Simulation summary

Q: What does r2SCAN+rVV10 give for C₁₃H₇Cl₃O₂ (#2)?
A: The C 2p electron count per atom (filled states) is 2.7, the occupied C 2p band center relative to the valence band maximum is -4.68 eV, the H 1s electron count per atom (filled states) is 0.7, the occupied H 1s band center relative to the valence band maximum is -5.50 eV, the O 2p electron count per atom (filled states) is 4.5 and the occupied O 2p band center relative to the valence band maximum is -4.05 eV.

Q: What does DFT-r2SCAN give for Ba₄Cu₁₁Te₈S₂ (#6)?
A: The Te 5p electron count per atom (filled states) is 4.9, the centroid of the occupied Te 5p PDOS (E_F = 0) is -3.08 eV, the S 3p electron count per atom (filled states) is 5.3 and the centroid of the occupied S 3p PDOS (E_F = 0) is -2.82 eV.

Task: estimate the r2SCAN+U result for potassium lead uranium bromide (KPb₂UBr₈) (#10).
Answer: U 5f electron count per atom (filled states) 3.2, occupied U 5f band center relative to the valence band maximum -0.10 eV, Br 4p electron count per atom (filled states) 5.4 and occupied Br 4p band center relative to the valence band maximum -3.13 eV

Task: estimate the DFT-r2SCAN result for cobalt copper tin germanide (Co₂CuSnGe) (#51).
Answer: Sn 5p electron count per atom (filled states) 2.8, centroid of the occupied Sn 5p PDOS (E_F = 0) -4.10 eV, Ge 4s electron count per atom (filled states) 1.5, centroid of the occupied Ge 4s PDOS (E_F = 0) -9.34 eV, Ge 4p electron count per atom (filled states) 3.0 and centroid of the occupied Ge 4p PDOS (E_F = 0) -4.11 eV